First-principles data

Compound & System & Functional & Remark & Result \\
\hline
bare Ir(111) & Cl atom (bonded to Si) of intact adsorbed SiCl4, coverage 0.98 per nm² & r2SCAN ΔSCF on r2SCAN+rVV10 geometries & not checked against measurements; at best metastable, as a reacted form is lower & initial-state contribution to the Cl 2p3/2 core-level shift relative to Cl bonded to Si in gas-phase SiCl$_{4}$, with the work function of the adsorbate-free surface added -0.12 eV \\
amorphous SiO2 with 4.1 Si-CH3 per nm² & Cl atom (in ClF, which has no bond to the surface; bonded to F) of reacted ClF3 (split into ClF (with no bond to the surface), CH3F (with CH3 from the slab, with no bond to the surface) and F (on Si)), coverage 0.69 per nm² & r2SCAN ΔSCF on r2SCAN+rVV10 geometries & not checked against measurements; one small patch, and a learned potential made the glass; other products may be lower & initial-state term of ΔE$_{B}$(Cl 2p3/2) relative to Cl attached to 3 F in ClF$_{3}$ gas -4.50 eV \\
clean Si(100)-p(2×2) surface with asymmetric dimers & Cl atom (in Cl2MoO; bonded to Mo; Cl-Mo 2.23 Å) of reacted MoOCl4 (split into Cl2MoO (on Si) and 2 × Cl (on Si)), coverage 0.85 per nm² & r2SCAN ΔSCF on r2SCAN+rVV10 geometries & not checked against measurements; other products may be lower & Cl 2p3/2 CLS in the initial-state approximation, relative to Cl bonded to Mo in isolated MoOCl$_{4}$ molecules -0.08 eV \\
bare RuAl(110) & Cl atom (bonded to W, and to Ru of the surface; one of 4 alike) of intact adsorbed WCl5, coverage 1.00 per nm² & r2SCAN ΔSCF on r2SCAN+rVV10 geometries & not checked against measurements; at best metastable, as a reacted form is lower & initial-state contribution to the Cl 2p3/2 core-level shift relative to Cl bonded to H in gas-phase HCl, with the work function of the adsorbate-free surface added 0.15 eV \\
hydroxyl-covered hexagonal La$_{2}$O$_{3}$(0001) bearing 10.0 OH groups per square nanometer & Cl atom (in ClMoO2; bonded to Mo) of the adsorbed product of the step O-H* + MoO2Cl2 → O-MoO2Cl* + HCl, coverage 0.83 per nm² & r2SCAN ΔSCF on r2SCAN+rVV10 geometries & not checked against measurements; one of several forms of this termination; the surface is metastable, as it has a lower form; the product may have lower forms & Cl 2p3/2 CLS in the initial-state approximation, relative to Cl bonded to Mo in isolated MoO$_{2}$Cl$_{2}$ molecules -3.05 eV \\
bare Ge(100), with buckled dimers (p(2×2)) & Cl atom (in ClMoO2; bonded to Mo) of the adsorbed product of the step MoO2Cl2 → MoO2Cl* + Cl*, coverage 0.78 per nm² & r2SCAN ΔSCF on r2SCAN+rVV10 geometries & not checked against measurements; the product may have lower forms & Cl 2p3/2 CLS in the initial-state approximation, relative to Cl bonded to Mo in isolated MoO$_{2}$Cl$_{2}$ molecules -0.82 eV \\
HfO$_{2}$(-111) (monoclinic, hydroxylated, 2.3 terminal OH nm⁻² + 2.3 bridging OH nm⁻²) & Cl atom (in ClF, which has no bond to the surface; bonded to F) of reacted ClF3 (split into ClF2 (on Hf) and F (on Hf)), coverage 0.76 per nm² & r2SCAN ΔSCF on r2SCAN+rVV10 geometries & not checked against measurements; other products may be lower & initial-state term of ΔE$_{B}$(Cl 2p3/2) relative to Cl attached to 3 F in ClF$_{3}$ gas -4.95 eV \\
bare Cu(111) slab & Cl atom (in ClIn; bonded to In) of reacted InCl3 (split into ClIn (on Cu) and 2 × Cl (on Cu)), coverage 1.14 per nm² & r2SCAN ΔSCF on r2SCAN+rVV10 geometries & not checked against measurements; other products may be lower & initial-state contribution to the Cl 2p3/2 core-level shift relative to Cl bonded to In in gas-phase InCl$_{3}$, with the work function of the adsorbate-free surface added -0.78 eV \\
bare Cu2O(111) & Cl atom (in Cl3Hf; bonded to Hf, and to Cu of the surface; one of 2 alike) of the adsorbed product of the step HfCl4 → HfCl3* + Cl*, coverage 0.81 per nm² & r2SCAN ΔSCF on r2SCAN+rVV10 geometries & not checked against measurements; another termination may be more stable; the surface is metastable, as it has a lower form; the product may have lower forms & Cl 2p3/2 CLS in the initial-state approximation, relative to Cl bonded to Hf in isolated HfCl$_{4}$ molecules -0.12 eV \\